cubic GaIn7P8 (F-43m) by an optimally tuned hybrid (PBE-based) -> tuned amount of Fock exchange in the short range 23.5 %, spread Ω of the Wannier function used in the optimal tuning 3.72 Å²
hexagonal Ga3InSe4 (P63mc) by r²SCAN+rVV10 -> formation energy per atom -0.65 eV/atom
hexagonal Ru7W (P-6m2) by the bands' velocities (r²SCAN, with PBEsol's spin-orbit correction) -> plasma frequency ωp (r²SCAN, with any spin-orbit correction) 5.76 eV
tetragonal CuGa7Sr2 (100) surface (P4mm) by r2SCAN meta-GGA -> specific surface energy 0.86 J m-2